Compound  Symmetry  System  Method  Remark  Result
CrSi  #129  -  DFT-PBEsol  -  density of states within about 0.2 eV of the Fermi level 0.418 states/eV per atom; mean Fermi velocity 3.126 10⁵ m/s
ordered Hf₂.₅Zr₀.₅Co₂(110) surface  #123  6.7 Å film  DFT (r2SCAN)  -  density of states within about 0.2 eV of the Fermi level 0.698 states/eV per atom; largest spin moment on one atom 1.344 μB
Ti₂Fe  #139  -  r2SCAN+rVV10  -  density of states within about 0.2 eV of the Fermi level 1.053 states/eV per atom; mean Fermi velocity 2.624 10⁵ m/s
Sr2Ag2Ge  C2/c  (010) surface, 11.9 Å film  DFT-PBEsol  -  density of states within about 0.2 eV of the Fermi level 0.443 states/eV per atom
Zr4C2SbS  P-6m2  -  r2SCAN+SOC  -  density of states within about 0.2 eV of the Fermi level 0.352 states/eV per atom
V3Ru2  P4/mmm  (110) surface, 8.4 Å film  vdW-DF3-opt1  -  density of states within about 0.2 eV of the Fermi level 1.125 states/eV per atom
Ti6AuAs2  P-62m  -  DFT (r2SCAN)  -  density of states within about 0.2 eV of the Fermi level 0.646 states/eV per atom
Sc₂Pd₃Au₄(001) surface  #12  8.0 Å film  MGGAC  -  density of states within about 0.2 eV of the Fermi level 0.404 states/eV per atom
In₄SbSe₃(100) surface  #139  8.8 Å film  hybrid DFT (HSE06)  -  density of states within about 0.2 eV of the Fermi level 0.280 states/eV per atom
Mg₂B(100) surface  #12  10.8 Å film  DFT (LDA)  -  density of states within about 0.2 eV of the Fermi level 0.301 states/eV per atom
Sr₄Ag(101) surface  #87  11.2 Å film  DFT-PBEsol  -  density of states within about 0.2 eV of the Fermi level 1.254 states/eV per atom
Ti4CO  I41md  (110) surface, 9.9 Å film  DFT (LDA)  -  density of states within about 0.2 eV of the Fermi level 1.108 states/eV per atom
ScPdIn₂  -  film with its surfaces parallel to the (001) planes, about 11 Å thick (on the ordered crystal's own axes), with Al for the outermost In  DFT (r2SCAN)  -  density of states within about 0.2 eV of the Fermi level 0.627 states/eV per atom
Sc₃Co₂Si₄(010) surface  #12  5.8 Å film  DFT (LDA)  -  density of states within about 0.2 eV of the Fermi level 0.880 states/eV per atom
MgHf₂Ni₄Al(112̄0) surface  #164  10.3 Å film  DFT (r2SCAN)  -  density of states within about 0.2 eV of the Fermi level 0.647 states/eV per atom
LaScAl₂(110) surface  #123  12.5 Å film  BLYP  -  density of states within about 0.2 eV of the Fermi level 0.798 states/eV per atom
SrCuGe  #194  -  HISS  -  density of states within about 0.2 eV of the Fermi level 0.399 states/eV per atom
Y2Ni2Te  P-6m2  -  DFT (r2SCAN)  -  density of states within about 0.2 eV of the Fermi level 1.085 states/eV per atom
CaY₂Ru(110) surface  #123  12.0 Å film  OFR2  doubtful  density of states within about 0.2 eV of the Fermi level 0.941 states/eV per atom
CoPt₂Ni₃  #164  -  HSE12s  -  density of states within about 0.2 eV of the Fermi level 0.242 states/eV per atom; spin polarisation near the Fermi level 5.51 %
PtPd₃(112̄0) surface  #187  4.1 Å film  TASK  -  density of states within about 0.2 eV of the Fermi level 2.062 states/eV per atom
Ru₂AlSi(110) surface  #123  4.1 Å film  DFT (LDA)  -  density of states within about 0.2 eV of the Fermi level 1.128 states/eV per atom
FeCo₃Pd₂(101̄0) surface  #164  9.0 Å film  r2SCAN+rVV10  -  density of states within about 0.2 eV of the Fermi level 0.748 states/eV per atom; spin polarisation near the Fermi level -64.63 %; largest spin moment on one atom 3.030 μB
Ti₄AgAl₅(110) surface  #123  8.0 Å film  hybrid DFT (HSE06)  -  density of states within about 0.2 eV of the Fermi level 0.591 states/eV per atom
ordered Hf₀.₇₅Ti₀.₂₅Te₂  #166  2D slab, 3 layers  HSE06+D3(BJ)  doubtful  density of states within about 0.2 eV of the Fermi level 0.130 states/eV per atom
Hf2Co3Si4  P21/c  (001) surface, 7.2 Å film  DFT (r2SCAN)  -  density of states within about 0.2 eV of the Fermi level 0.624 states/eV per atom
MnAu₂Ag₆(001) surface  #12  18.1 Å film  DFT (r2SCAN)  doubtful  density of states within about 0.2 eV of the Fermi level 0.293 states/eV per atom
AlB2-type ZrB2  P6/mmm  (10-11) surface, 12.9 Å film  DFT (r2SCAN)  -  density of states within about 0.2 eV of the Fermi level 0.204 states/eV per atom
Fe₈Co₂Si(100) surface  #12  13.7 Å film  DFT (r2SCAN)  -  density of states within about 0.2 eV of the Fermi level 0.582 states/eV per atom; spin polarisation near the Fermi level -46.24 %; largest spin moment on one atom 2.931 μB
ScZrGa4  Imm2  (010) surface, 9.8 Å film  hybrid DFT (HSE06)  -  density of states within about 0.2 eV of the Fermi level 0.313 states/eV per atom
Co₂ZrGe₂(100) surface  #139  3.8 Å film  DFT (r2SCAN)  -  density of states within about 0.2 eV of the Fermi level 0.743 states/eV per atom
MoRuAl₄  #65  -  vdW-DF-cx  -  density of states within about 0.2 eV of the Fermi level 0.901 states/eV per atom